{"formula": "YNbO4(010) (C2/c) on top of C(110) (Fd-3m)", "xc": "r2SCAN+rVV10 with HSE06 band edges", "valence band offset ΔE_v (positive if lower in C) [eV]": -2.42, "conduction band offset ΔE_c (positive if lower in C) [eV]": -2.54}
{"formula": "β-Al0.5In0.25Ga1.25O3/β-Al1.5In0.25Ga0.25O3 heterojunction (substrate: β-Al0.5Ga1.5O3(−201))", "xc": "a dielectric-dependent hybrid with spin–orbit coupling", "remark": "this method failed a lab check: barrier for holes", "valence band offset ΔE_v (positive if lower in β-Al1.5In0.25Ga0.25O3) [eV]": 0.344}
{"formula": "AlSb(110) (F-43m) contacted by V2AlC(0001) (P63/mmc)", "xc": "r2SCAN+rVV10 with HSE06 band edges", "remark": "this method failed a lab check: a barrier's change between two metals on one substrate", "Schottky barrier Φ_n [eV]": 0.850, "Schottky barrier Φ_p [eV]": 0.704}
{"formula": "Ir gate electrode on HfSiO4", "xc": "r2SCAN", "remark": "a learned potential made the glass", "vacuum work function of the separated metal slab [eV]": 5.17, "work per unit area to separate the interface without relaxation [J/m²]": 0.923}
{"formula": "CaZrO3(010) (Pnma)/BaTiO3(100) (P4mm) stack", "xc": "r2SCAN+rVV10", "separation work [J/m²]": 2.94, "shortest interatomic distance across the interface [Å]": 1.91, "dipole-induced potential shift at the interface [eV]": -2.13}
{"formula": "YAlO3(100) (Pnma) on top of HfO2(100) (Pca21), fit 2", "xc": "r2SCAN+rVV10 with HSE06 band edges", "valence band offset ΔE_v (positive if lower in HfO2) [eV]": -0.119, "conduction band offset ΔE_c (positive if lower in HfO2) [eV]": 1.20}
{"formula": "In0.3125Ga0.6875As/Al0.1875Ga0.8125As0.4375Sb0.5625 heterojunction (substrate: In0.375Al0.625As(001))", "xc": "HSE06 with spin–orbit coupling", "conduction band offset ΔE_c (positive if lower in In0.3125Ga0.6875As) [eV]": 0.677, "valence band offset ΔE_v (positive if lower in Al0.1875Ga0.8125As0.4375Sb0.5625) [eV]": -0.398, "calculated energy gap of In0.3125Ga0.6875As [eV]": 0.719, "calculated energy gap of Al0.1875Ga0.8125As0.4375Sb0.5625 [eV]": 0.997}
{"formula": "Ca(111) (Fm-3m)/V2GaC(0001) (P63/mmc) stack", "xc": "r2SCAN+rVV10", "separation work [J/m²]": 2.26, "shortest interatomic distance across the interface [Å]": 2.92, "V_CPD [eV]": -1.67}
{"formula": "F-43m ZnSe(110) on R-3m Ba3As2O8(01-12)", "xc": "r2SCAN+rVV10", "separation work [J/m²]": 0.886, "shortest interatomic distance across the interface [Å]": 2.02, "dipole-induced potential shift at the interface [eV]": 2.13}
{"formula": "InN(11-20) (P63mc)/Ba2SnO4(001) (I4/mmm) stack", "xc": "r2SCAN+rVV10", "separation work [J/m²]": 1.66, "shortest interatomic distance across the interface [Å]": 2.28, "dipole-induced potential shift at the interface [eV]": 3.08}
{"formula": "Al(100) (Fm-3m)/AlN(10-10) (P63mc) stack, fit 2", "xc": "r2SCAN+rVV10", "remark": "this method failed a lab check: work of separation", "separation work [J/m²]": 2.15}
{"formula": "Rh(001) in contact with AlF3(11−20) (rhombohedral trifluoride type)", "xc": "r2SCAN+rVV10", "remark": "this method failed a lab check: a work of adhesion's change between two substrates", "ideal work of separation (W_sep) [J/m²]": 0.490, "adhesion work (no more than twice the surface energy of the metal) [J/m²]": 0.492, "Young–Dupré contact angle [degrees]": 147}
{"formula": "monolayer MoSSe (S side down) on TiN(110)", "xc": "r2SCAN+rVV10", "energy per unit area to separate the interface into unrelaxed slabs [J/m²]": 1.38, "sheet-to-surface distance [Å]": 2.47, "WF of the contact [eV]": 3.06, "shift of the vacuum level caused by the 2D overlayer [eV]": 0.929}
{"formula": "Pt(110)/1L-MoSSe (S side down) contact", "xc": "r2SCAN+rVV10", "energy per unit area to separate the interface into unrelaxed slabs [J/m²]": 1.67, "sheet-to-surface distance [Å]": 2.16, "WF of the contact [eV]": 5.41, "shift of the vacuum level caused by the 2D overlayer [eV]": -1.01}
{"formula": "R32 Ni3Se2(10-11) on Fd-3m C(111)", "xc": "r2SCAN+rVV10 with HSE06 band edges", "remark": "this method failed a lab check: a barrier's change between two metals on one substrate", "Schottky barrier Φ_n [eV]": 4.06, "Schottky barrier Φ_p [eV]": 1.25}
{"formula": "In0.125Ga0.875As0.8125P0.1875/In0.4375Al0.5625P on GaAs(001)", "xc": "HSE06 with spin–orbit coupling", "conduction band offset ΔE_c (positive if lower in In0.125Ga0.875As0.8125P0.1875) [eV]": 0.123, "valence band offset ΔE_v (positive if lower in In0.4375Al0.5625P) [eV]": 0.751, "calculated energy gap of In0.125Ga0.875As0.8125P0.1875 [eV]": 1.30, "calculated energy gap of In0.4375Al0.5625P [eV]": 2.18}
{"formula": "BeO(11-20) (P63mc) contacted by Mo(110) (Im-3m)", "xc": "r2SCAN+rVV10 with HSE06 band edges", "remark": "this method failed a lab check: a barrier's change between two metals on one substrate", "Schottky barrier Φ_n [eV]": 4.89, "Schottky barrier Φ_p [eV]": 4.71}
{"formula": "Fm-3m Ag(111) on Im-3 CoSb3(110)", "xc": "r2SCAN+rVV10", "shortest interatomic distance across the interface [Å]": 2.51}
{"formula": "NaCl(100) (Fm-3m)/Bi2In4S9(100) (P21/m) stack", "xc": "r2SCAN+rVV10", "separation work [J/m²]": 0.182, "shortest interatomic distance across the interface [Å]": 2.87, "dipole-induced potential shift at the interface [eV]": -0.972}
{"formula": "Ti2N(111) (P42/mnm)/Sb2S3(100) (Pnma) stack", "xc": "r2SCAN+rVV10", "remark": "this method failed a lab check: work of separation", "separation work [J/m²]": 3.02}
{"formula": "IrO2(101) (P42/mnm)/BeO(10-10) (P63mc) stack", "xc": "r2SCAN+rVV10", "shortest interatomic distance across the interface [Å]": 1.59, "dipole-induced potential shift at the interface [eV]": -0.0348}
{"formula": "GaSe(0001) (P-6m2)/BaPdS2(110) (Cmcm) stack", "xc": "r2SCAN+rVV10", "separation work [J/m²]": 0.285, "shortest interatomic distance across the interface [Å]": 3.43, "dipole-induced potential shift at the interface [eV]": 0.299}
{"formula": "In0.3125Ga0.6875As/In0.375Al0.5625Ga0.0625As heterojunction (substrate: In0.25Al0.75As(001))", "xc": "HSE06 with spin–orbit coupling", "conduction band offset ΔE_c (positive if lower in In0.3125Ga0.6875As) [eV]": 0.544, "valence band offset ΔE_v (positive if lower in In0.375Al0.5625Ga0.0625As) [eV]": 0.283, "calculated energy gap of In0.3125Ga0.6875As [eV]": 0.801, "calculated energy gap of In0.375Al0.5625Ga0.0625As [eV]": 1.63}
{"formula": "CaF2(111) (Fm-3m) on top of CaMoO4(101) (I41/a), fit 2", "xc": "r2SCAN+rVV10 with HSE06 band edges", "valence band offset ΔE_v (positive if lower in CaMoO4) [eV]": -2.23, "conduction band offset ΔE_c (positive if lower in CaMoO4) [eV]": 2.44}